| crystal | symmetry | system | method | remark | result |
|---|---|---|---|---|---|
| OH-functionalized amorphous SiO2 (4.1 groups/nm²) | - | reaction O-H* + O-B(OiPr)2* → (O)2B(OiPr)* + iPrOH (later ligand exchange; following O-H* + B(OiPr)3 → O-B(OiPr)2* + iPrOH; the grafted B is bonded to one O of the surface), 1.45 nm² supercell | HSE06-D3(BJ)//r²SCAN+rVV10 | r2SCAN+rVV10 missed its lab check on barriers; one patch of a glass that a learned potential made | Ea 1.03 eV; reverse activation energy relative to the adsorbed products 0.35 eV; overall barrier for reaction and desorption, taken as the largest uphill energy difference from any earlier to any later state 1.07 eV |
| MeOH adsorbed on bare 4H-SiC(11-20) | - | coverage 0.93 per nm², reacted: split into CH3O (on Si) and H (on C), 1 O-H bond opened | HSE06-D3//r²SCAN+rVV10 | the same calculation in r2SCAN+rVV10 missed its lab check; other products may be lower | reaction energy for chemisorption from the gas, with reaction at the surface (negative = exothermic) -3.39 eV |
| orthorhombic ZrAl | Cmcm | C interstitial adjacent to a vacancy on the Zr sublattice (C_i–V_Zr) | LAK + defect scattering theory | not checked against measurements; only metastable, as the same atoms are lower as a pair | orientationally averaged specific residual resistivity (dilute limit) 51.5 μΩ cm per at.% |
| ordered Hf0.5Zr0.5O2 | Cmmm | Ca-for-Zr substitution (CaZr), each chemical potential set to the energy per atom of the pure element | r²SCAN with HSE06 band edges | not checked against measurements | E_form (EF at midgap) 3.27 eV; most stable charge state with the Fermi level at midgap -2 e |
| one copper atom incorporated on the titanium sublattice of TiSi at 0.8 Å below the Si/Ti-terminated (210) face | - | b < c < a setting | r²SCAN+rVV10 on rescaled rev-vdW-DF2 geometries | the same calculation in rev-vdW-DF2 missed its lab check on pure metals | Cu_Ti defect formation energy with chemical potentials from solid Cu and solid Ti 2.24 eV; ΔE_seg (this site minus the equivalent site at 5.1 Å depth) -0.87 eV |
| orthorhombic nickel monosilicide | Pnma | (100) slab, MnP-type structure, axes b < a < c, 15.3 Å slab, with a stepped cut in a cell of 6.49 × 6.49 Å at 118°, on one of the slab's two faces, for the Ni atom 0.44 Å below the outermost atom | r2SCAN meta-GGA | may depend on the slab's thickness | q_Bader -0.31 e; minimum Ni-Si distance 2.238 Å |
| interstitial H atom in amorphous InGaSnZnO of composition In:Ga:Sn:Zn = 2:1:1:2 | - | sample #3 (145 atoms), Fermi level at the CBM, relative to ½H2 | r2SCAN meta-GGA | a learned potential made the glass; not checked against measurements; includes a lasting rearrangement of the glass | formation energy of the charge -1 defect at its most stable site as an OH group with two electrons trapped alongside 0.00 eV |
| amorphous gallium zinc oxide with an atomic Ga:Zn ratio of 5:1 | - | Ga atom (bonded to 4 O; 2.47 Å from the defect) at interstitial H (charge -1; as a hydroxyl; nearest metals Ga at 2.4 Å, Ga at 2.5 Å, Ga at 2.6 Å, Ga at 2.6 Å and Ga at 2.9 Å) | LAK on r²SCAN geometries | such values missed their lab check; a learned potential made the glass; metals trap two of the electrons; includes a lasting rearrangement of the glass | C_Q(⁷¹Ga) -30.6 MHz |